Simulation summary

formula; symmetry; case; method; remark; result
Ti-Pt-Al compound TiPt2Al4; R-3m; -; MVS; -; "DOS within ~0.2 eV of EF 0.495 states/eV per atom; near-EF spin polarization 66.92 %; maximum atom-resolved spin moment 0.735 Bohr magnetons"
CaSc4Zn5; P4/mmm; (110) surface, 4.7 Å film; r2SCAN; -; "mean nearest-neighbour (NN) spacing 2.787 Å; film thickness (nucleus to nucleus) 3.112 Å; shortest interatomic distance 2.676 Å"
BaPt2Zn4; -; (100) film, about 8 Å thick (on the ordered crystal's own axes), with Cd for the outermost Zn; HSE06; -; vacuum work function 3.70 eV
fergusonite LuNbO4; C2/c; (010) surface plane, slab thickness = 16.2 Å; HISS+SOC; -; ionization energy 8.93 eV
barium silver aluminum selenide (BaAg2AlSe4); I222; -; PBEsol; without LO-TO splitting; maximum zone-center phonon frequency (no LO-TO splitting) 348 cm-1
Sc2RuGeSi; C2/m; (010) surface plane, slab thickness = 8.1 Å; HSE06; -; vacuum work function 4.04 eV
Mg-Sc-Cu compound MgScCu2; P6_3/mmc; -; LDA; -; DOS within ~0.2 eV of EF 0.725 states/eV per atom
Cs2TaCl4I2; I4/mmm; -; r2SCAN-L; -; volume per atom 34.8 Å³/atom
Ca6SnO8; Fm-3m; Bi substituting for Sn, 1 in 4; r2SCAN; -; "lattice parameter a 9.576 Å; average distance from the dopant site to its 6 nearest neighbors 2.255 Å; relative variation of the volume per atom 0.866 %"
zirconium chromium nitride (Zr2CrN3); Immm; (001) surface plane, slab thickness = 9.3 Å; PBEsol+DMFT; -; "largest screened d-shell local moment in the paramagnetic phase 2.799 Bohr magnetons; max. d-shell μ_inst 3.104 Bohr magnetons"
alpha-AgGaO2; R-3m; -; r2SCAN; -; "modulus of rigidity (Hill average) 48.57 GPa; VRH-averaged elastic modulus E 132.3 GPa; C11 259.1 GPa; C12 94.66 GPa; C13 79.75 GPa; C33 449.3 GPa"
Ca-Ir-Ga-Al compound Ca2Ir2GaAl; C2/c; Ag substitutional on Ir (Ag_Ir), on 1 of 8 sublattice sites; PET-OMat-S (machine-learned potential); -; substitutional energy 0.91 eV